DFT results

According to r2SCAN+rVV10, the band of the O-H stretch of hydrogen-bonded OH bonded to Si (the higher in wavenumber of 2 such; one mode per cell) at the reacting site after the step O-H* + O-Hf(OH)3* → (O)2Hf(OH)2* + H2O (earlier: HfCl4 binds at O-H and loses Cl as HCl, then H2O replaces the grafted group's Cl with OH, releasing HCl (three times)) on amorphous SiO2 with 4.1 OH/nm² (slab model with a cell area of 1.5 nm²) (remark: one small patch, and a learned potential made the glass; the product may have lower forms) has an average bond length for the stretching mode of 0.979 Å, a bond-projected interatomic force constant in Cartesian coordinates of 41.1 eV/Å² and a hydrogen-bonding distance r(H···O) of 1.73 Å.